Calculated properties

Calculations on Zn_Sn (site 2 of 2) in tetragonal AgSb₅Sn₄ (I4/mmm, No. 139) (1 in every 20 substituted) with DFT-r2SCAN yield a mean distance from the doped site to its 6 nearest neighbours of 2.899 Å.
Calculations on Ca_W in orthorhombic Ba₂O₅W (Pnma, No. 62) (1 in every 4 substituted) with DFT-r2SCAN (remark: doubtful: the cells may differ in a second way, such as a distortion that only some of them made, so their differences needn't come from the stated change) yield a mean distance from the doped site to its 6 nearest neighbours of 2.302 Å.
With DFT-r2SCAN, we obtain for Ag_Mo (site 2 of 3) in trigonal C₇Mo₃Nb₂W₂ (P3m1, No. 156) (Ag doping level: 16.7%) (remark: doubtful: the cells may differ in a second way, such as a distortion that only some of them made, so their differences needn't come from the stated change) a mean distance from the doped site to its 6 nearest neighbours of 2.483 Å.
Calculations on In substituting for Fe in edgarite (Nb3FeS6) (P6322) (1 in 4) with DFT-r2SCAN (remark: doubtful: the run may have ended in a false, metastable or unconverged electronic or spin state) yield a mean distance from the doped site to its 6 nearest neighbours of 2.967 Å and a change in volume per atom of 7.594 %.
Calculations on Te substituting for Mg in MgO (Fm-3m) (1 in 27) with DFT-HSE06 yield a mean distance from the doped site to its 6 nearest neighbours of 2.347 Å and a change in volume per atom of 4.396 %.
With DFT-PBEsol, we obtain for Ca_Na in cubic Cl₆Cs₂NaYb (Fm3̄m, No. 225) (1 in every 4 substituted) a mean distance from the doped site to its 6 nearest neighbours of 2.676 Å.
With DFT-r2SCAN, we obtain for Bi_Pb (site 2 of 3) in trigonal MgPb₃Se₆Sn₂ (P3m1, No. 156) (Bi doping level: 11.1%) a mean distance from the doped site to its 6 nearest neighbours of 2.998 Å.
With DFT-r2SCAN, we obtain for Fe substituting for Si in ilmenite-type ZnSiO3 (R-3) (1 in 8) (remark: doubtful) a mean distance from the doped site to its 6 nearest neighbours of 1.921 Å and a change in volume per atom of 1.396 %.
Calculations on Au substituting for Pt in PtN2 (Pa-3) (1 in 8) with DFT-r2SCAN (remark: doubtful) yield a mean distance from the doped site to its 6 nearest neighbours of 2.161 Å and a change in volume per atom of 1.982 %.
Calculations on Re_Nb (site 1 of 2) in hexagonal niobium diselenide (NbSe₂) (P6₃/mmc, No. 194) (1 in every 12 substituted) with r²SCAN+D3(BJ) (remark: doubtful: a reported test of magnetic order or of stability may not show what is said of it) yield a mean distance from the doped site to its 6 nearest neighbours of 2.557 Å.
With DFT-r2SCAN, we obtain for Se substituting for Ti in cubic SrTiO3 (Pm-3m) (1 in 8) (remark: doubtful: the cell's symmetry or starting geometry may have kept it from a lower structure) a mean distance from the doped site to its 6 nearest neighbours of 1.994 Å.
With DFT-HSE06, we obtain for Pt_Ni in gamma-nickel orthosilicate (1 in every 8 substituted) a mean distance from the doped site to its 6 nearest neighbours of 2.221 Å and a change in volume per atom of 3.707 %.
Calculations on La_Ta (site 2 of 2) in 1T'-tantalum ditelluride (La doping level: 5.56%) with r²SCAN+D3(BJ) yield a mean distance from the doped site to its 6 nearest neighbours of 3.031 Å.
With r²SCAN+rVV10, we obtain for Pb_Ge (site 1 of 2) in rhombohedral Ge₃Te₄ (R3̄m, No. 166) (1 in every 12 substituted) a mean distance from the doped site to its 6 nearest neighbours of 3.048 Å.
With DFT-HSE06, we obtain for Se_Mg (site 1 of 2) in β-magnesium molybdate (1 in every 8 substituted) a mean distance from the doped site to its 6 nearest neighbours of 2.394 Å and a change in volume per atom of 2.168 %.
Calculations on Y substituting for Ta in Ta2O5 (Pmmn) (12.5% Y) with DFT-r2SCAN yield a mean distance from the doped site to its 6 nearest neighbours of 2.282 Å and a change in volume per atom of 1.763 %.
With r²SCAN+D3(BJ), we obtain for I substituting for Te (6-fold site) in Bi2Te3-type In2Te3 (R-3m) (1 in 21) a mean distance from the doped site to its 6 nearest neighbours of 3.305 Å.
Calculations on Fe_Ru (site 2 of 3) in rhombohedral BiO₆Ru₃ (R3, No. 146) (1 in every 9 substituted) with DFT-r2SCAN yield a mean distance from the doped site to its 6 nearest neighbours of 2.050 Å.
With DFT-PBEsol, we obtain for In_Zn in orthorhombic Ag₂F₇ScZn (Imm2, No. 44) (1 in every 4 substituted) a mean distance from the doped site to its 6 nearest neighbours of 2.086 Å and a change in volume per atom of 0.153 %.
With r²SCAN+D3(BJ), we obtain for Ru_Ta (site 1 of 3) in 4Ha-tantalum diselenide (1 in every 16 substituted) a mean distance from the doped site to its 6 nearest neighbours of 2.539 Å.
Calculations on F_S in rock salt scandium monosulfide (Fm3̄m, No. 225) (1 in every 16 substituted) with DFT-r2SCAN (remark: doubtful: a label or description may not fit the structure that was computed) yield a mean distance from the doped site to its 6 nearest neighbours of 2.577 Å.
Calculations on Se_S (next to 5 Pb and 1 Sn) in rhombohedral Pb₆S₇Sn (R3̄, No. 148) (Se doping level: 14.3%) with DFT-HSE06 yield a mean distance from the doped site to its 6 nearest neighbours of 3.049 Å.
Calculations on C substituting for Pb in α-PbO2 (Pbcn) (1 in 8) with DFT-r2SCAN yield a mean distance from the doped site to its 6 nearest neighbours of 1.865 Å and a change in volume per atom of 4.348 %.
With DFT-r2SCAN, we obtain for I_Se (next to 6 Pb) in monoclinic Pb₃S₃Se₂Sn₂ (Cm, No. 8) (1 in every 6 substituted) a mean distance from the doped site to its 6 nearest neighbours of 3.350 Å.
Calculations on Sb substituting for Ag (site 1 of 2) in Ag3PSe4 (Pmn21) (1 in 12) with DFT-r2SCAN yield a mean distance from the doped site to its 6 nearest neighbours of 2.970 Å and a change in volume per atom of 2.509 %.
With DFT-r2SCAN, we obtain for Sr substituting for K in KSnF3 (P21/m) (1 in 6) a mean distance from the doped site to its 6 nearest neighbours of 2.455 Å and a change in volume per atom of -5.433 %.
With DFT-r2SCAN, we obtain for Li_In in rhombohedral IGZO (InGaZnO₄) (R3m, No. 160) (1 in every 4 substituted) (remark: doubtful: the result may have an error that comes from the set-up or the analysis) a mean distance from the doped site to its 6 nearest neighbours of 2.283 Å.
With DFT-r2SCAN, we obtain for P substituting for Zn in ilmenite-type ZnSnO3 (R-3) (25% P) (remark: doubtful: the result may have an error that comes from the set-up or the analysis) a mean distance from the doped site to its 6 nearest neighbours of 2.585 Å.
With DFT-r2SCAN, we obtain for Cu_Cd in triclinic CdPb₃SSe₃ (P1, No. 1) (1 in every 4 substituted) (remark: doubtful: a label or description may not fit the structure that was computed) a mean distance from the doped site to its 6 nearest neighbours of 2.849 Å.
Calculations on Sb_Te (site 1 of 2) in monoclinic PbSn₅Te₆ (C2/m, No. 12) (1 in every 18 substituted) with DFT-r2SCAN yield a mean distance from the doped site to its 6 nearest neighbours of 3.106 Å.
Calculations on Al_Sn (site 1 of 2) in monoclinic MgPbSn₂Te₄ (P2/m, No. 10) (1 in every 8 substituted) with DFT-r2SCAN (remark: doubtful: the k-mesh, or the interpolation on it, may be too coarse) yield a mean distance from the doped site to its 6 nearest neighbours of 3.189 Å.
With DFT-r2SCAN, we obtain for Sb_Te (next to 3 Pb and 3 Sn) in rhombohedral Pb₃SnTe₄ (R3̄m, No. 166) (1 in every 16 substituted) a mean distance from the doped site to its 6 nearest neighbours of 3.148 Å.